Computed values

We ran PBEsol on Si at the In position (Si_{In}) in wurtzite indium(III) nitride (defect charge of +1) and found that its shortest Si–N interatomic distance is 1.81 angstrom and its distance from Si to each of its 2nd to 4th closest N neighbours is 1.82 angstrom.